r²SCAN gives the Si vacancy at the C core of the Frank partial of vacancy type in SiC (P6$_{3}$mc) (4H polytype, b = 1/4[0001], ξ along ⟨11-20⟩, faulted (0001) plane, lowest-energy core among those searched, 12.3 Å line length per defect) (remark: this method missed its lab check in Si; a neighbour fills the vacancy at the core or in the bulk) a segregation energy to the dislocation with E$_{F}$ at VBM + 0.57 eV, sign chosen so that positive means attraction of 3.08 eV and a segregation energy to the dislocation with E$_{F}$ at VBM + 1.74 eV, sign chosen so that positive means attraction of 3.92 eV.
r2SCAN+rVV10 gives the reaction O-H* + HfCl4 → O-HfCl3* + HCl at a full inhibitor layer of butanoic acid (bound by nPrCOOH + OH* → C4H7O2* + H2O; 3.4 per nm²), less one molecule per cell, on a-SiO$_{2}$ with an OH site density of 4.1 sites/nm² (A = 1.45 nm² per cell) (remark: an unconfirmed saddle; one patch of a glass that a learned potential made; the slab has a lower form) a reacting H-Cl distance at the transition state of 1.47 Å, a reacting Hf-O distance at the transition state of 2.08 Å, a d(O–H)_TS, shortest of 3 reacting pairs of 1.06 Å, a r$_{TS}$(O–H), longest of 3 reacting contacts of 1.39 Å and a reacting Hf-Cl distance at the transition state of 2.76 Å.
ωB97M-V//PBE0-D3(BJ) gives the gas-phase reaction Sn(NEtMe)2 → SnH(NEtMe) + MeN=CHMe (remark: not checked against measurements) a reaction enthalpy change, ΔH$_{rxn}$ (298 K) of 107.2 kJ mol⁻¹, a ΔG (298 K, 1 bar) of 52 kJ mol⁻¹, a ΔG (500 K, 1 bar) of 11 kJ mol⁻¹ and a ΔG (700 K, 1 bar) of -29 kJ mol⁻¹.
HSE06 on r2SCAN geometries gives a Ga atom (bonded to 4 O; 3.87 Å from the defect) at interstitial H (charge -1; as a hydroxyl; nearest metals Zn at 2.2 Å, Zn at 2.3 Å, Ga at 2.4 Å, In at 2.7 Å and In at 3.0 Å) in InGaZnO$_{4}$ in the amorphous phase (remark: such values missed their lab check; a learned potential made the glass; it may ionize in a larger cell; metals trap two of the electrons, and in HSE06 such forms are almost never as stable as charge +1; includes a lasting rearrangement of the glass) a C_Q (e²qQ/h) of ⁷¹Ga of 14.5 MHz.